Calculated properties

Task: estimate the DFT-r2SCAN result for MgPd$_{2}$Zn$_{3}$ in #191.
Answer: ρ$_{ab}$ (phonon-limited, 300 K) 15.00 uOhm cm, c-axis electron-phonon resistivity at 300 K 5.924 uOhm cm, electron-phonon coupling constant λ 0.411 and conduction-electron mean free path at 300 K 12.71 nm

Task: estimate the DFT-PBEsol result for CaScSb in P4/nmm (remark: doubtful).
Answer: ρ$_{ab}$ (phonon-limited, 300 K) 76.48 uOhm cm, c-axis electron-phonon resistivity at 300 K 99.03 uOhm cm, electron-phonon coupling constant λ 0.379 and conduction-electron mean free path at 300 K 3.958 nm